At the GAM level, the (100) surface of AgZnPS4 (I-4) (11.3 Å film) shows an EA of 3.44 eV.
At the r2SCAN+D3(BJ) level, SnGeSSe3 (P21/m) shows a computed direct band gap of 0.586 eV.
At the PET-MAD-S 1.6 (machine-learned potential) level, Al2VTi3N2 (P3m1) (remark: without LO-TO splitting) shows a highest optical phonon frequency at Γ of 594 1/cm.
At the DFT-PBEsol level, Hf3Zr3C4N2 (P-3m1) shows an electronic density of states near the Fermi level (within about 0.4 eV) of 0.195 states/eV per atom.
At the v2-sregTM level, BiCuYb(10-10) surface (P63mc) (4.0 Å slab) (remark: 4f levels left out) shows an EA of 3.49 eV.
At the DFT-PBEsol level, VZr4CN4(110) surface (I4mm) (4.5 Å slab) shows an E_vac − EF of 2.61 eV.
According to DFT-r2SCAN, Ca3PClIBr (Pmmm) has a volume of 29.8 Å3/atom.
At the SevenNet-l3i5 (machine-learned potential) level, TiV2Si6 (C222) shows a bulk elastic modulus of 162 GPa.
At the DFT-PBEsol level, Nb substituting for Ta in MgTaNi2 (P4/mmm) (1 in 8) shows an electronic density of states near the Fermi level (within about 0.4 eV) of 0.715 states/eV per atom.
According to DFT-r2SCAN, Cd substituting for Al in Rh6Al2B (Fm-3m) (1 in 8) has an electronic density of states near the Fermi level (within about 0.4 eV) of 0.718 states/eV per atom.
At the SevenNet-0 (machine-learned potential) level, the (100) surface of HfGeO4 (P4/nbm) (7.6 Å film) shows a γ_surf of 0.86 J m-2.
According to DFT-HSE06, ZnCdMgSe3(010) surface (Imm2) (4.2 Å slab) has a γ_surf of 0.31 J m-2.